Crystal & Space group & Case & Method & Static k value \\
\hline
HfAgCsF6 & P312, #149 & - & PBEsol & 7.2 \\
CaSrBaS3 & C2/m, #12 & - & PBEsol & 13.2 \\
Mg5Se2Te3 & I-4m2, #119 & uniaxially strained by +1.6% along [001] & PBEsol & 7.8 \\
Cs2SiS3 & C2/m, #12 & - & PBEsol & 8.2 \\